Calculated properties

dicobalt hexacarbonyl tert-butylacetylene adsorbed on bare Co(0001), adsorbed without dissociation, 0.68/nm² / r2SCAN+rVV10 / shortest Co(ads)–Co(surf) bond: 2.42 angstrom / shortest C-Co bond length between adsorbate and surface: 1.95 angstrom / shortest O-Co bond length between adsorbate and surface: 2.13 angstrom / shortest H-Co bond length between adsorbate and surface: 1.62 angstrom / largest Co-C bond length change upon adsorption: 0.320 angstrom / largest change in Co–Co bond distance upon adsorption: 0.180 angstrom
adsorbed Co(PF₃)₃ on Si-terminated CoSi₂(111) / rev-vdW-DF2 / shortest adsorbate-surface Co-Co bond length: 2.60 angstrom / minimum adsorbate–surface Co–Si distance: 2.65 angstrom / Co–P bond distance in the adsorbate: 2.10 angstrom / F–P bond distance in the adsorbate: 1.58 angstrom